Ga6TeSe2S3, 2D sheet by r2SCAN+D3(BJ) => computed band-gap energy 2.34 eV
orthorhombic ordered NbW0.5Mo0.5Se4 (Pmm2), (010) biaxial strain, ε = +0.5% by rev-vdW-DF2 => computed band-gap energy 0.00 eV
tetragonal Li2PbNb2O7 (I4/mmm) by HSE06@PBE => computed band-gap energy 3.28 eV
6H-carborundum (P63mc), initial structure: P63mc by DFT-PBE => computed band-gap energy 2.03 eV; vs experimental value: band gap = 2.9 eV (6H)